At the DFT (PBE) level, In₂AsP [P-4m2] shows a lattice parameter a of 4.295 angstrom, a cell length c of 6.072 angstrom, a mass per unit volume of 4.973 g/cm^3 and an average distance from each atom to its closest neighbor of 2.615 angstrom. At the DFT (PBEsol) level, RuBiO₃ [Pm-3m] shows a lattice parameter a of 3.928 angstrom, a mass per unit volume of 9.811 g/cm^3 and an average distance from each atom to its closest neighbor of 2.127 angstrom.